Calculated properties

formula & symmetry & case & functional & remark & result \\
\hline
TiVS$_{4}$ & #164 & vanadium-site aluminum, biaxial ε$_{∥}$ = -2.4% on (0001), doping level 1/4 & DFT-LDA & doubtful & net spin magnetisation per cell 0.000 μ_B \\
CdScInO$_{4}$ & #160 & - & r2SCAN meta-GGA & - & heat of formation -2.31 eV per atom \\
Pb$_{3}$STe$_{2}$ (10-10) surface & #164 & film thickness 3.9 Å & DFT (PBE) & - & IP 4.12 eV \\
WGeSi (110) surface & #107 & film thickness 9.2 Å & DFT (PBEsol) & - & surface energy σ 2.22 J/m² \\
CaGeSi & #8 & - & DFT (PBE) & doubtful & electronic density of states near the Fermi level (within about 0.4 eV) 0.190 states/eV per atom \\
SnSb$_{2}$Te$_{4}$ & - & neutral missing tellurium atom (6-fold site) in a sheet, cell size N$_{atoms}$ = 28 & PBE+D3 & doubtful & IP 4.29 eV \\
LiSbTe$_{2}$ (10-10) surface & #164 & film thickness 14.8 Å & DFT (PBEsol) & - & conduction band minimum below the vacuum level 4.17 eV \\
BiSbSeTe2 & R3m & sheet, 3 layers & PBE+D3(BJ) & - & cleaving energy 0.45 J/m² \\
TaNbMoSi6 & P2 & neutral Nb-on-Si antisite defect (next to 1 Mo, 3 Nb, 9 Si and 1 Ta), 36-site supercell & DFT (PBE) & - & electronic density of states near the Fermi level (within about 0.4 eV) 0.320 states/eV per atom \\
HfZr$_{2}$TiO$_{8}$ & #121 & - & PBE0 & - & theoretical VBM–CBM gap 5.88 eV \\
TiSi & - & film, in (100) orientation,, approx. thickness 7 Å, Nb instead of the outermost Ti & r2SCAN meta-GGA & - & electronic density of states near the Fermi level (within about 0.2 eV) 0.602 states/eV per atom \\
InAuPdSn & #156 & - & DFT (PBEsol) & - & theoretical VBM–CBM gap 0.00 eV \\
TaNbO$_{5}$ & #6 & niobium-site molybdenum, 1 of 4 replaced & DFT (PBE) & - & ΔE$_{sub}$ 3.06 eV \\
TiMoP2 & Imm2 & (010) surface, 9.8 Å film & r2SCAN meta-GGA & - & ⟨d$_{NN}$⟩ 2.422 Å; slab thickness between the outermost nuclei 8.422 Å; shortest interatomic contact 2.354 Å \\
ordered Ga$_{0.5}$Al$_{0.5}$Sb & #8 & aluminum-site mercury, biaxial ε$_{∥}$ = -1.5% on (11-20), doping level 1/8 & PW91 & doubtful: it includes the strain energy of another functional's geometry & ΔE$_{sub}$ 1.00 eV \\
Re$_{2}$B & #140 & rhenium-site iron, 1 of 16 replaced & PET-OMat-S (machine-learned potential) & - & ΔE$_{sub}$ -0.06 eV \\